Computed values

HSE06@PBE gives a sheet of tin(II) telluride (SnTe) an ionization potential (IP) of 4.03 eV.
PBEsol predicts that a sheet of copper iodide (CuI) has an ionization potential (IP) of 4.72 eV.
HSE06@PBE gives a sheet of Ga5 In3 Se8 (+2% biaxial strain in its plane) an ionization potential (IP) of 6.15 eV.
PBE+U gives a sheet of chromium(III) oxychloride (CrOCl) an ionization potential (IP) of 6.70 eV.
PBE predicts that a sheet of SnPtS4 has an ionization potential (IP) of 6.11 eV.
PBEsol predicts that a sheet of Pd1 Pt1 S4 has an ionization potential (IP) of 6.29 eV.
rev-vdW-DF2 gives a sheet of Mo1 S2 Te2 W1 (+2.4% biaxial strain in its plane) an ionization potential (IP) of 5.17 eV.
PW91 predicts that a sheet of Cl3 I3 Pb1 Ti1 (+1.6% biaxial strain in its plane) (remark: doubtful) has an ionization potential (IP) of 6.18 eV.
LDA gives a sheet of In1 Sb1 Se1 Te2 (remark: doubtful) an ionization potential (IP) of 4.95 eV.
PBE predicts that a sheet of S1 Se1 Sn1 (remark: doubtful) has an ionization potential (IP) of 6.07 eV.
rev-vdW-DF2 gives a sheet of SnGePCl (+1.5% biaxial strain in its plane) an ionization potential (IP) of 6.03 eV.
HSE06@PBE gives a sheet of Al5 Ga3 Se4 Te4 (-0.8% biaxial strain in its plane) (remark: doubtful) an ionization potential (IP) of 5.34 eV.
PBE predicts that a sheet of Br1 N1 Sn1 has an ionization potential (IP) of 6.32 eV.
r2SCAN predicts that a sheet of Bi has an ionization potential (IP) of 4.35 eV.
LDA gives a sheet of Bi1 Sb1 Se4 Sn1 (remark: doubtful) an ionization potential (IP) of 5.56 eV.
PBEsol+SOC predicts that a sheet of germanium selenide (GeSe) has an ionization potential (IP) of 4.30 eV.
HSE06@PBE predicts that a sheet of gallium(II) sulfide (GaS) has an ionization potential (IP) of 6.77 eV.
PBEsol+SOC gives a sheet of tungsten disulfide (WS2) an ionization potential (IP) of 5.50 eV.
RPBE gives a sheet of S5 Se3 Zr4 an ionization potential (IP) of 5.76 eV.
HSE06 predicts that a sheet of tin diselenide (SnSe2) (+1.5% biaxial strain in its plane) has an ionization potential (IP) of 6.63 eV.
PBE predicts that a sheet of WMoS4 (-2% uniaxial strain in its plane, at right angles to a shortest lattice vector) has an ionization potential (IP) of 5.84 eV.
r2SCAN+D3(BJ) gives a sheet of Bi2Te2Se (+0.8% biaxial strain in its plane) an ionization potential (IP) of 5.70 eV.
revPBE+D3(BJ) gives a sheet of Bi1 S1 Sb1 Te2 (remark: doubtful) an ionization potential (IP) of 4.79 eV.
PBE gives a sheet of Mo1 Te4 W1 an ionization potential (IP) of 4.78 eV.